Calculated properties

Crystal & System & Method & Remark & Result \\
\hline
amorphous phase of In-Ga-Zn-O with 2:1:3 cation stoichiometry & O atom (bonded to 1 In, 1 Ga and 2 Zn; to 1 In, 1 Ga and 1 Zn without the defect; 2.69 Å from the defect) at interstitial H (charge -1; as a hydroxyl; nearest metals Ga at 2.3 Å, Zn at 2.6 Å, Ga at 2.6 Å, In at 2.8 Å and In at 2.8 Å) & DFT-r2SCAN & not checked against measurements; a learned potential made the glass; metals trap two of the electrons, and in HSE06 such forms are almost never as stable as charge +1; includes a lasting rearrangement of the glass; without the cell's charged background, about 0.2 eV higher per unit of positive charge; with the core hole its sign may differ & initial-state O 1s binding-energy shift (relative to its element's mean in the defect-free film) 0.21 eV; initial-state O 1s binding-energy shift (relative to the same atom without the defect) 0.58 eV \\
amorphous indium zinc oxide with an atomic In:Zn ratio of 1:1 & O atom (bonded to 1 In and 2 Zn; 2.84 Å from the defect) at interstitial H (charge -1; as H on metal; nearest metals Zn at 1.6 Å, In at 2.0 Å, Zn at 2.4 Å, Zn at 2.7 Å and Zn at 3.1 Å) & DFT-r2SCAN & not checked against measurements; a learned potential made the glass; usually not the lowest form at this charge; includes a lasting rearrangement of the glass; without the cell's charged background, about 0.2 eV higher per unit of positive charge; with the core hole its sign may differ & initial-state O 1s binding-energy shift (relative to its element's mean in the defect-free film) -0.55 eV; initial-state O 1s binding-energy shift (relative to the same atom without the defect) -0.18 eV \\
amorphous phase of In-Ga-Zn-O with 1:3:2 cation stoichiometry & O atom (bonded to 1 In, 1 Ga and 2 Zn; 2.87 Å from the defect) at an O vacancy holding one H (charge +1; as H on metal; the missing O was bonded to 2 Ga and 2 Zn; nearest metals Zn at 1.7 Å, Ga at 1.9 Å, Ga at 2.3 Å, Zn at 2.4 Å and Ga at 3.4 Å) & DFT-r2SCAN & not checked against measurements; a learned potential made the glass; without the cell's charged background, about 0.2 eV higher per unit of positive charge; with the core hole its sign may differ & initial-state O 1s binding-energy shift (relative to its element's mean in the defect-free film) 0.69 eV; initial-state O 1s binding-energy shift (relative to the same atom without the defect) 0.12 eV \\
amorphous phase of In-Ga-Zn-O with 5:1:3 cation stoichiometry & O atom (bonded to 2 In and 1 Zn; to 2 In and 2 Zn without the defect; 2.77 Å from the defect) at interstitial H (charge +1; as a hydroxyl; nearest metals Zn at 2.4 Å, Zn at 2.5 Å, Zn at 2.5 Å, In at 2.6 Å and In at 2.7 Å) & DFT-r2SCAN & not checked against measurements; a learned potential made the glass; the structure isn't a minimum in HSE06; includes a lasting rearrangement of the glass; without the cell's charged background, about 0.2 eV higher per unit of positive charge; with the core hole its sign may differ & initial-state O 1s binding-energy shift (relative to its element's mean in the defect-free film) -0.29 eV; initial-state O 1s binding-energy shift (relative to the same atom without the defect) -0.53 eV \\
amorphous gallium zinc oxide with an atomic Ga:Zn ratio of 2:1 & O atom (bonded to 2 Ga and 1 Zn; 3.47 Å from the defect) at interstitial H (charge +1; as a hydroxyl; nearest metals Ga at 2.4 Å, Zn at 2.4 Å, Ga at 2.6 Å, Ga at 3.1 Å and Ga at 3.3 Å) & DFT-r2SCAN & not checked against measurements; a learned potential made the glass; without the cell's charged background, about 0.2 eV higher per unit of positive charge; with the core hole its sign may differ & initial-state O 1s binding-energy shift (relative to its element's mean in the defect-free film) -0.11 eV; initial-state O 1s binding-energy shift (relative to the same atom without the defect) 0.09 eV \\
amorphous Ga-Zn oxide (Ga:Zn = 1:2) & O atom (bonded to 1 Ga and 2 Zn; 3.64 Å from the defect) at an O vacancy (charge +2; the missing O was bonded to 1 Ga and 2 Zn; nearest metals Ga at 1.9 Å, Zn at 2.6 Å, Zn at 3.0 Å, Ga at 3.0 Å and Zn at 3.6 Å) & DFT-r2SCAN & not checked against measurements; a learned potential made the glass; without the cell's charged background, about 0.2 eV higher per unit of positive charge; with the core hole its sign may differ & initial-state O 1s binding-energy shift (relative to its element's mean in the defect-free film) -0.43 eV; initial-state O 1s binding-energy shift (relative to the same atom without the defect) -0.20 eV \\
amorphous Ga-Zn oxide (Ga:Zn = 1:5) & O atom (neighbours Ga at 1.84 Å (which has 4 O), Zn at 1.98 Å (4 O), Zn at 2.06 Å (4 O), Zn at 2.09 Å (4 O); 3.83 Å from the defect) at interstitial H (charge -1; as H on metal; nearest metals Zn at 1.6 Å, Zn at 1.7 Å, Ga at 3.3 Å, Zn at 3.4 Å and Zn at 3.5 Å) & DFT-r2SCAN & not checked against measurements; a learned potential made the glass; usually not the lowest form at this charge; includes a lasting rearrangement of the glass; without the cell's charged background, about 0.2 eV higher per unit of positive charge; with the core hole its sign may differ & initial-state O 1s binding-energy shift (relative to its element's mean in the defect-free film) 0.32 eV; initial-state O 1s binding-energy shift (relative to the same atom without the defect) 0.85 eV \\
amorphous In-Ga oxide (In:Ga = 1:5) & O atom (bonded to 1 In and 3 Ga; 3.89 Å from the defect) at an O vacancy (charge 0; the missing O was bonded to 1 In and 2 Ga; nearest metals In at 1.8 Å, Ga at 1.8 Å, Ga at 3.0 Å, Ga at 3.1 Å and Ga at 3.5 Å) & DFT-r2SCAN & not checked against measurements; a learned potential made the glass; with the core hole its sign may differ & initial-state O 1s binding-energy shift (relative to its element's mean in the defect-free film) -0.22 eV; initial-state O 1s binding-energy shift (relative to the same atom without the defect) -0.04 eV \\
amorphous phase of In-Ga-Zn-O with 1:2:1 cation stoichiometry & O atom (bonded to 1 In, 1 Ga and 2 Zn; 3.59 Å from the defect) at an O vacancy holding two H (charge +2; as one H on metal and a hydroxyl; the missing O was bonded to 1 In, 1 Ga and 1 Zn; nearest metals Zn at 1.9 Å, Ga at 2.1 Å, In at 2.9 Å, Ga at 3.3 Å and Ga at 3.3 Å) & DFT-r2SCAN & not checked against measurements; a learned potential made the glass; without the cell's charged background, about 0.2 eV higher per unit of positive charge; with the core hole its sign may differ & initial-state O 1s binding-energy shift (relative to its element's mean in the defect-free film) 0.07 eV; initial-state O 1s binding-energy shift (relative to the same atom without the defect) -0.02 eV \\
amorphous In-Ga-Zn oxide (In:Ga:Zn = 1:1:4) & O atom (bonded to 1 In and 2 Zn; 3.34 Å from the defect) at an O vacancy holding one H (charge -1; as H on metal; the missing O was bonded to 1 In and 2 Zn; nearest metals Zn at 1.6 Å, Zn at 1.8 Å, In at 1.8 Å, Zn at 2.8 Å and In at 2.9 Å) & DFT-r2SCAN & not checked against measurements; a learned potential made the glass; metals trap two of the electrons, and in HSE06 such forms are almost never as stable as charge +1; without the cell's charged background, about 0.2 eV higher per unit of positive charge; with the core hole its sign may differ & initial-state O 1s binding-energy shift (relative to its element's mean in the defect-free film) -0.36 eV; initial-state O 1s binding-energy shift (relative to the same atom without the defect) -0.10 eV \\
amorphous phase of In-Ga-Zn-O with 2:3:1 cation stoichiometry & O atom (bonded to 2 In, 1 Ga and 1 Zn; 2.84 Å from the defect) at an O vacancy holding one H (charge +1; as H on metal; the missing O was bonded to 2 In, 1 Ga and 1 Zn; nearest metals Ga at 2.1 Å, In at 2.2 Å, Zn at 2.3 Å, In at 2.9 Å and Ga at 3.5 Å) & DFT-r2SCAN & not checked against measurements; a learned potential made the glass; without the cell's charged background, about 0.2 eV higher per unit of positive charge; with the core hole its sign may differ & initial-state O 1s binding-energy shift (relative to its element's mean in the defect-free film) 0.40 eV; initial-state O 1s binding-energy shift (relative to the same atom without the defect) 0.21 eV \\
amorphous phase of In-Ga-Zn-O with 1:1:2 cation stoichiometry & O atom (bonded to 4 Zn; 2.97 Å from the defect) at an O vacancy holding two H (charge +2; as one H on metal and a hydroxyl; the missing O was bonded to 1 In, 1 Ga and 2 Zn; nearest metals Zn at 2.0 Å, Zn at 2.0 Å, In at 2.2 Å, Ga at 2.4 Å and Zn at 3.4 Å) & DFT-r2SCAN & not checked against measurements; a learned potential made the glass; without the cell's charged background, about 0.2 eV higher per unit of positive charge; with the core hole its sign may differ & initial-state O 1s binding-energy shift (relative to its element's mean in the defect-free film) 0.24 eV; initial-state O 1s binding-energy shift (relative to the same atom without the defect) 0.20 eV \\
amorphous indium zinc oxide with an atomic In:Zn ratio of 2:1 & O atom (bonded to 2 In and 2 Zn; 3.60 Å from the defect) at an O vacancy (charge +2; the missing O was bonded to 3 In and 1 Zn; nearest metals In at 2.3 Å, In at 2.5 Å, In at 2.6 Å, In at 2.8 Å and Zn at 2.9 Å) & DFT-r2SCAN & not checked against measurements; a learned potential made the glass; includes a lasting rearrangement of the glass; without the cell's charged background, about 0.2 eV higher per unit of positive charge; with the core hole its sign may differ & initial-state O 1s binding-energy shift (relative to its element's mean in the defect-free film) 0.20 eV; initial-state O 1s binding-energy shift (relative to the same atom without the defect) -0.07 eV \\
amorphous gallium zinc oxide with an atomic Ga:Zn ratio of 5:1 & O atom (bonded to 3 Ga; 3.26 Å from the defect) at an O vacancy (charge 0; the missing O was bonded to 2 Ga and 1 Zn; nearest metals Ga at 1.2 Å, Ga at 1.6 Å, Zn at 2.5 Å, Ga at 3.1 Å and Ga at 3.3 Å) & DFT-r2SCAN & not checked against measurements; a learned potential made the glass; with the core hole its sign may differ & initial-state O 1s binding-energy shift (relative to its element's mean in the defect-free film) 0.38 eV; initial-state O 1s binding-energy shift (relative to the same atom without the defect) -0.23 eV \\
amorphous In-Zn oxide (In:Zn = 1:5) & O atom (bonded to 1 In and 3 Zn; 3.83 Å from the defect) at an O vacancy holding two H (charge +2; as one H on metal and a hydroxyl; the missing O was bonded to 4 Zn; nearest metals Zn at 1.9 Å, Zn at 2.0 Å, Zn at 2.2 Å, Zn at 2.4 Å and Zn at 2.7 Å) & DFT-r2SCAN & not checked against measurements; a learned potential made the glass; without the cell's charged background, about 0.2 eV higher per unit of positive charge; with the core hole its sign may differ & initial-state O 1s binding-energy shift (relative to its element's mean in the defect-free film) -0.72 eV; initial-state O 1s binding-energy shift (relative to the same atom without the defect) -0.08 eV \\
amorphous gallium zinc oxide with an atomic Ga:Zn ratio of 1:1 & O atom (neighbours Ga at 1.80 Å (which has 4 O), Ga at 1.88 Å (4 O), Zn at 1.95 Å (5 O)), melt-quench model no. 4, without defects & DFT-r2SCAN & not checked against measurements; a learned potential made the glass & initial-state O 1s binding-energy shift (relative to its element's mean in the defect-free film) -0.05 eV \\
amorphous indium gallium oxide with an atomic In:Ga ratio of 2:1 & O atom (bonded to 2 In and 2 Ga; 2.66 Å from the defect) at an O vacancy holding one H (charge +1; as H on metal; the missing O was bonded to 2 In and 1 Ga; nearest metals In at 1.9 Å, Ga at 2.0 Å, In at 2.5 Å, In at 3.4 Å and In at 3.4 Å) & DFT-r2SCAN & not checked against measurements; a learned potential made the glass; without the cell's charged background, about 0.2 eV higher per unit of positive charge; with the core hole its sign may differ & initial-state O 1s binding-energy shift (relative to its element's mean in the defect-free film) -0.04 eV; initial-state O 1s binding-energy shift (relative to the same atom without the defect) 0.20 eV \\
amorphous phase of In-Ga-Zn-O with 3:2:1 cation stoichiometry & O atom (bonded to 1 In and 2 Ga; 2.94 Å from the defect) at an O vacancy (charge +2; the missing O was bonded to 4 In; nearest metals In at 2.4 Å, In at 2.4 Å, In at 2.6 Å, In at 2.7 Å and Ga at 3.3 Å) & DFT-r2SCAN & not checked against measurements; a learned potential made the glass; includes a lasting rearrangement of the glass; without the cell's charged background, about 0.2 eV higher per unit of positive charge; with the core hole its sign may differ & initial-state O 1s binding-energy shift (relative to its element's mean in the defect-free film) -0.01 eV; initial-state O 1s binding-energy shift (relative to the same atom without the defect) -0.11 eV \\
amorphous phase of In-Ga-Zn-O with 1:4:1 cation stoichiometry & O atom (bonded to 1 In and 2 Ga; 3.88 Å from the defect) at interstitial H (charge -1; as a hydroxyl; nearest metals Ga at 2.3 Å, Ga at 2.4 Å, Ga at 2.6 Å, Ga at 2.7 Å and Ga at 2.8 Å) & DFT-r2SCAN & not checked against measurements; a learned potential made the glass; metals trap two of the electrons, and in HSE06 such forms are almost never as stable as charge +1; includes a lasting rearrangement of the glass; without the cell's charged background, about 0.2 eV higher per unit of positive charge; with the core hole its sign may differ & initial-state O 1s binding-energy shift (relative to its element's mean in the defect-free film) -0.36 eV; initial-state O 1s binding-energy shift (relative to the same atom without the defect) -0.43 eV \\
amorphous In-Ga oxide (In:Ga = 1:2) & O atom (bonded to 3 In; 3.24 Å from the defect) at an O vacancy (charge +2; the missing O was bonded to 1 In and 2 Ga; nearest metals Ga at 2.4 Å, In at 2.5 Å, Ga at 2.5 Å, In at 3.1 Å and Ga at 3.6 Å) & DFT-r2SCAN & not checked against measurements; a learned potential made the glass; includes a lasting rearrangement of the glass; without the cell's charged background, about 0.2 eV higher per unit of positive charge; with the core hole its sign may differ & initial-state O 1s binding-energy shift (relative to its element's mean in the defect-free film) -0.30 eV; initial-state O 1s binding-energy shift (relative to the same atom without the defect) 0.22 eV \\
amorphous InGaZnO4 & O atom (bonded to 1 In, 1 Ga and 2 Zn; 2.88 Å from the defect) at an O vacancy holding one H (charge -1; as H on metal; the missing O was bonded to 3 In and 1 Zn; nearest metals In at 2.1 Å, In at 2.1 Å, In at 2.4 Å, Zn at 2.4 Å and Zn at 3.0 Å) & DFT-r2SCAN & not checked against measurements; a learned potential made the glass; it may ionize in a larger cell; metals trap two of the electrons, and in HSE06 such forms are almost never as stable as charge +1; without the cell's charged background, about 0.2 eV higher per unit of positive charge; with the core hole its sign may differ & initial-state O 1s binding-energy shift (relative to its element's mean in the defect-free film) 0.34 eV; initial-state O 1s binding-energy shift (relative to the same atom without the defect) 0.13 eV \\
amorphous phase of In-Ga-Zn-O with 2:1:2 cation stoichiometry & O atom (bonded to 1 In, 1 Ga and 2 Zn; 3.54 Å from the defect) at an O vacancy with one H 2.2 Å away (charge -1; as H on metal; the missing O was bonded to 2 In and 1 Zn; the metals nearest to the vacant site are Zn at 1.7 Å, In at 2.0 Å, In at 2.4 Å, Zn at 2.9 Å and Ga at 3.5 Å) & DFT-r2SCAN & not checked against measurements; a learned potential made the glass; metals trap two of the electrons, and in HSE06 such forms are almost never as stable as charge +1; without the cell's charged background, about 0.2 eV higher per unit of positive charge; with the core hole its sign may differ & initial-state O 1s binding-energy shift (relative to its element's mean in the defect-free film) 0.42 eV; initial-state O 1s binding-energy shift (relative to the same atom without the defect) 0.04 eV \\
amorphous phase of In-Ga-Zn-O with 2:1:1 cation stoichiometry & O atom (bonded to 3 In; 2.81 Å from the defect) at an O vacancy holding one H (charge +1; as H on metal; the missing O was bonded to 1 In, 2 Ga and 1 Zn; nearest metals Ga at 1.8 Å, Zn at 1.8 Å, In at 2.2 Å, Ga at 2.9 Å and In at 3.7 Å) & DFT-r2SCAN & not checked against measurements; a learned potential made the glass; without the cell's charged background, about 0.2 eV higher per unit of positive charge; with the core hole its sign may differ & initial-state O 1s binding-energy shift (relative to its element's mean in the defect-free film) -0.07 eV; initial-state O 1s binding-energy shift (relative to the same atom without the defect) 0.03 eV \\
amorphous indium gallium oxide with an atomic In:Ga ratio of 1:1 & O atom (neighbours Ga at 1.88 Å (which has 4 O), Ga at 1.93 Å (4 O), Ga at 1.95 Å (4 O); 2.36 Å from the defect) at an O vacancy holding one H (charge +1; as H on metal; the missing O was bonded to 2 In and 2 Ga; nearest metals Ga at 2.1 Å, In at 2.2 Å, Ga at 2.4 Å, In at 2.9 Å and In at 3.4 Å) & DFT-r2SCAN & not checked against measurements; a learned potential made the glass; the structure isn't a minimum in HSE06; without the cell's charged background, about 0.2 eV higher per unit of positive charge; with the core hole its sign may differ & initial-state O 1s binding-energy shift (relative to its element's mean in the defect-free film) 1.23 eV; initial-state O 1s binding-energy shift (relative to the same atom without the defect) 1.07 eV \\
amorphous phase of In-Ga-Zn-O with 2:2:1 cation stoichiometry & O atom (bonded to 3 In; 3.62 Å from the defect) at interstitial H (charge -1; as a hydroxyl; nearest metals In at 2.6 Å, Ga at 2.7 Å, In at 2.8 Å, Ga at 2.8 Å and In at 2.8 Å) & DFT-r2SCAN & not checked against measurements; a learned potential made the glass; metals trap two of the electrons, and in HSE06 such forms are almost never as stable as charge +1; includes a lasting rearrangement of the glass; without the cell's charged background, about 0.2 eV higher per unit of positive charge; with the core hole its sign may differ & initial-state O 1s binding-energy shift (relative to its element's mean in the defect-free film) -0.51 eV; initial-state O 1s binding-energy shift (relative to the same atom without the defect) -0.30 eV \\
amorphous In-Ga oxide (In:Ga = 3:1) & O atom (bonded to 2 In and 1 Ga; 3.75 Å from the defect) at interstitial H (charge -1; as a hydroxyl; nearest metals In at 2.4 Å, Ga at 2.6 Å, In at 2.6 Å, In at 2.7 Å and In at 2.8 Å) & DFT-r2SCAN & not checked against measurements; a learned potential made the glass; it may ionize in a larger cell; metals trap two of the electrons, and in HSE06 such forms are almost never as stable as charge +1; without the cell's charged background, about 0.2 eV higher per unit of positive charge; with the core hole its sign may differ & initial-state O 1s binding-energy shift (relative to its element's mean in the defect-free film) 0.19 eV; initial-state O 1s binding-energy shift (relative to the same atom without the defect) 0.07 eV \\
amorphous indium zinc oxide with an atomic In:Zn ratio of 1:2 & O atom (of a hydroxyl; neighbours Zn at 2.05 Å (which has 5 O), In at 2.17 Å (6 O), Zn at 2.38 Å (5 O); H at 0.966 Å; 0.97 Å from the defect) at interstitial H (charge -1; as a hydroxyl; nearest metals Zn at 2.5 Å, In at 2.8 Å, Zn at 2.9 Å, Zn at 3.1 Å and In at 3.1 Å) & DFT-r2SCAN & not checked against measurements; a learned potential made the glass; it may ionize in a larger cell; metals trap two of the electrons, and in HSE06 such forms are almost never as stable as charge +1; without the cell's charged background, about 0.2 eV higher per unit of positive charge; with the core hole its sign may differ & initial-state O 1s binding-energy shift (relative to its element's mean in the defect-free film) 0.35 eV; initial-state O 1s binding-energy shift (relative to the same atom without the defect) 0.81 eV \\
amorphous phase of In-Ga-Zn-O with 4:2:3 cation stoichiometry & interstitial H (charge -1; with two electrons trapped on metals) & DFT-r2SCAN & not checked against measurements; a learned potential made the glass; without the cell's charged background, about 0.2 eV higher per unit of positive charge; with the core hole its sign may differ; most sites may ionize in a larger cell; some sites include a lasting rearrangement of the glass; most sites are probably less stable than at charge +1 & initial-state O 1s binding-energy shift (averaged over the O other than a hydroxyl's within 4 Å of the defect, relative to the same atoms without it, mean over 24 sites) -0.08 eV; initial-state O 1s binding-energy shift (averaged over the O other than a hydroxyl's within 4 Å of the defect, relative to the same atoms without it, lowest of 24 sites) -0.22 eV; initial-state O 1s binding-energy shift (averaged over the O other than a hydroxyl's within 4 Å of the defect, relative to the same atoms without it, highest of 24 sites) 0.13 eV \\
amorphous In-Zn oxide (In:Zn = 1:3) & O atom (bonded to 1 In and 3 Zn; 3.79 Å from the defect) at an O vacancy holding one H (charge -1; as H on metal; the missing O was bonded to 2 In and 2 Zn; nearest metals Zn at 2.1 Å, In at 2.2 Å, In at 2.3 Å, Zn at 2.8 Å and Zn at 3.0 Å) & DFT-r2SCAN & not checked against measurements; a learned potential made the glass; it may ionize in a larger cell; metals trap two of the electrons, and in HSE06 such forms are almost never as stable as charge +1; without the cell's charged background, about 0.2 eV higher per unit of positive charge; with the core hole its sign may differ & initial-state O 1s binding-energy shift (relative to its element's mean in the defect-free film) -0.57 eV; initial-state O 1s binding-energy shift (relative to the same atom without the defect) -0.02 eV \\
In2O3 (amorphous) & O atom (bonded to 3 In; to 4 In without the defect; 3.70 Å from the defect) at interstitial H (charge -1; as a hydroxyl; nearest metals In at 2.5 Å, In at 2.6 Å, In at 2.7 Å, In at 2.9 Å and In at 3.0 Å) & DFT-r2SCAN & not checked against measurements; a learned potential made the glass; it may ionize in a larger cell; metals trap two of the electrons, and in HSE06 such forms are almost never as stable as charge +1; without the cell's charged background, about 0.2 eV higher per unit of positive charge; with the core hole its sign may differ & initial-state O 1s binding-energy shift (relative to its element's mean in the defect-free film) -0.11 eV; initial-state O 1s binding-energy shift (relative to the same atom without the defect) -0.61 eV \\
amorphous phase of In-Ga-Zn-O with 4:1:1 cation stoichiometry & O atom (bonded to 3 In; 3.15 Å from the defect) at an O vacancy (charge +2; the missing O was bonded to 4 In; nearest metals In at 2.2 Å, In at 2.5 Å, In at 2.5 Å, In at 2.6 Å and In at 3.1 Å) & DFT-r2SCAN & not checked against measurements; a learned potential made the glass; without the cell's charged background, about 0.2 eV higher per unit of positive charge; with the core hole its sign may differ & initial-state O 1s binding-energy shift (relative to its element's mean in the defect-free film) 0.72 eV; initial-state O 1s binding-energy shift (relative to the same atom without the defect) 0.30 eV \\
amorphous phase of In-Ga-Zn-O with 1:3:6 cation stoichiometry & O atom (bonded to 4 Zn; 3.98 Å from the defect) at an O vacancy holding one H (charge +1; as H on metal; the missing O was bonded to 1 Ga and 2 Zn; nearest metals Zn at 1.8 Å, Ga at 1.8 Å, Ga at 2.8 Å, Zn at 2.9 Å and Zn at 3.4 Å) & DFT-r2SCAN & not checked against measurements; a learned potential made the glass; without the cell's charged background, about 0.2 eV higher per unit of positive charge; with the core hole its sign may differ & initial-state O 1s binding-energy shift (relative to its element's mean in the defect-free film) -0.21 eV; initial-state O 1s binding-energy shift (relative to the same atom without the defect) 0.08 eV \\